Computed values

VNb5N6 (#187) was studied in PET-OMAD-S (machine-learned potential), where its volume equals 10.1 Å³ per atom. Within PBEsol, Pb2HfRuO6 (#123) (remark: doubtful) is found to have a volume of 13.0 Å³ per atom.